Relaxed structures from a DFT study of the aqueous cleavage of the Si-N bond of Si(OH)3-NHSi(NH2)3 (a cluster model of silicon nitride) by HF with H3O⁺; 3 further explicit waters, its parts already together

They can include metastable forms and fragments. Learned potentials proposed many of the starting structures.

The reactants' complex (1 F, 20 H, 4 N, 7 O and 2 Si atoms, charge +1, singlet), relaxed in B3LYP-D4 in a continuum of water:
34
pbc="F F F"
N -0.479 1.724 -0.428
Si -1.18 0.125 -0.939
N -1.797 0.094 -2.487
N 0.326 -0.879 -0.957
N -2.25 -0.342 0.275
Si -2.142 -0.208 2.006
O -2.188 -1.668 2.721
O -0.763 0.624 2.3
O -3.43 0.579 2.632
F 1.291 -0.717 1.53
O 2.13 -0.055 -3.003
O 3.211 1.013 1.009
O 2.091 2.123 -1.238
O 0.136 -2.973 2.303
H 0.509 1.914 -0.796
H -0.419 1.778 0.604
H -2.744 0.396 -2.708
H -1.206 0.029 -3.315
H 0.818 -0.843 -0.018
H 1.013 -0.601 -1.698
H -3.017 -0.935 -0.055
H -1.387 -2.245 2.585
H 0.098 0.144 2.121
H -3.712 1.411 2.224
H 2.51 0.361 1.267
H 0.103 -1.868 -1.128
H 1.754 0.037 -3.893
H -1.07 2.51 -0.73
H 3.281 1.624 1.757
H 2.948 -0.563 -3.122
H 2.554 1.766 -0.439
H 2.218 1.437 -1.928
H 0.677 -2.203 1.995
H 0.115 -3.587 1.553

The products' complex (1 F, 20 H, 4 N, 7 O and 2 Si atoms, charge +1, singlet), relaxed in B3LYP-D4 in a continuum of water:
34
pbc="F F F"
N -0.296 0.632 -2.096
Si 0.488 -1.031 -2.039
N -0.871 -2.003 -1.576
N 1.226 -1.108 -3.56
N 1.645 -1.189 -0.833
Si -2.297 -0.033 1.345
O -1.632 -1.471 0.983
O -1.802 1.134 0.322
O -2.062 0.328 2.906
F -3.89 -0.141 1.161
O 0.62 0.66 3.228
O 1.661 2.462 -1.218
O 0.908 -1.799 2.109
O 0.308 2.501 1.214
H -0.77 0.839 -2.984
H 0.428 1.375 -1.945
H -1.72 -1.88 -2.133
H -0.68 -3.006 -1.523
H 1.901 -1.84 -3.771
H 0.758 -0.783 -4.404
H 1.433 -1.437 0.134
H -1.377 -1.675 0.023
H -1.054 1.721 0.633
H -1.124 0.482 3.187
H -0.99 0.773 -1.336
H 2.593 -0.844 -0.951
H 1.067 0.807 4.075
H 0.884 -0.245 2.92
H 1.676 3.362 -1.576
H 1.264 2.548 -0.32
H -0.023 -1.85 1.797
H 1.045 -2.586 2.657
H 0.567 1.927 1.977
H 0.115 3.372 1.595

An intermediate (1 F, 20 H, 4 N, 7 O and 2 Si atoms, charge +1, singlet), relaxed in B3LYP-D4 in a continuum of water:
34
pbc="F F F"
N 0.461 -0.599 -2.016
Si 1.09 -1.034 -0.375
N 1.7 -2.588 -0.522
N 2.42 0.205 -0.184
N -0.033 -0.868 0.851
Si -0.68 0.524 1.711
O 0.186 1.223 2.992
O -2.214 1.12 1.301
O 0.101 1.607 0.582
F -1.438 -0.568 2.845
O 2.866 0.679 2.521
O -3.043 0.675 -1.279
O -0.643 1.977 -1.98
O -2.067 -1.755 -2.122
H 1.117 -0.793 -2.784
H -0.422 -1.146 -2.199
H 2.196 -2.914 -1.349
H 1.883 -3.174 0.291
H 2.696 0.305 0.833
H 3.267 -0.028 -0.72
H -0.408 -1.759 1.179
H -0.055 0.864 3.859
H -2.919 0.722 1.834
H -0.402 1.979 -1.017
H -2.801 0.849 -0.334
H 0.339 2.465 0.959
H 3.111 -0.093 3.054
H 1.939 0.894 2.788
H 2.115 1.147 -0.463
H -3.975 0.926 -1.365
H 0.159 0.409 -2.102
H -1.569 1.656 -1.965
H -2.524 -0.923 -1.843
H -2.452 -1.983 -2.981

An intermediate (1 F, 20 H, 4 N, 7 O and 2 Si atoms, charge +1, singlet), relaxed in B3LYP-D4 in a continuum of water:
34
pbc="F F F"
N -0.67 -2.654 1.393
Si 0.14 -2.428 -0.057
N 0.849 -3.85 -0.599
N 1.377 -1.121 0.278
N -0.769 -1.747 -1.439
Si -1.1 0.233 -1.532
O 0.506 0.357 -1.99
O -2.252 -0.133 -2.672
O -1.441 0.129 0.078
F -1.368 1.921 -1.652
O 2.295 2.364 0.446
O 0.926 0.789 2.296
O -1.3 2.279 1.77
O -0.021 3.803 -0.086
H -1.16 -3.524 1.588
H -1.022 -1.877 1.947
H 1.041 -4.037 -1.58
H 1.354 -4.48 0.021
H 1.496 -0.51 -0.552
H 1.126 -0.485 1.073
H -1.699 -2.185 -1.453
H 0.815 1.26 -2.158
H -2.708 0.636 -3.045
H -1.522 0.954 0.608
H -0.461 3.268 -0.773
H 2.294 -1.525 0.503
H 1.908 1.781 1.139
H 2.473 1.772 -0.301
H 0.083 1.302 2.296
H 1.197 0.696 3.222
H -0.907 2.989 1.199
H -1.985 2.697 2.313
H -0.343 -2.026 -2.332
H 0.846 3.351 0.05

An intermediate (1 F, 20 H, 4 N, 7 O and 2 Si atoms, charge +1, singlet), relaxed in B3LYP-D4 in a continuum of water:
34
pbc="F F F"
N -0.623 -1.032 -2.256
Si 0.026 -1.641 -0.777
N 0.531 -3.254 -0.897
N 1.506 -0.555 -0.572
N -0.966 -1.494 0.59
Si -1.602 -0.233 1.604
O -3.061 0.487 1.225
O -0.631 0.363 2.844
O -0.809 1.077 0.56
F -2.346 -1.366 2.654
O 1.358 2.122 -1.72
O 2.034 0.165 2.152
O -1.368 1.623 -1.929
O 1.265 2.575 1.005
H 0.036 -0.953 -3.035
H -1.45 -1.529 -2.594
H 0.91 -3.628 -1.764
H 0.843 -3.788 -0.088
H 1.421 0.386 -1.009
H 1.746 -0.393 0.432
H -1.277 -2.413 0.91
H -3.826 0.019 1.59
H -0.79 -0.075 3.694
H -1.164 1.368 -0.329
H 2.62 -0.263 2.795
H -0.033 1.673 0.827
H 1.871 2.406 -2.491
H 0.415 2.163 -1.985
H 2.333 -0.992 -0.996
H 1.133 0.173 2.554
H -1.218 0.666 -2.171
H -2.224 1.885 -2.301
H 1.831 1.894 1.425
H 1.509 2.564 0.053
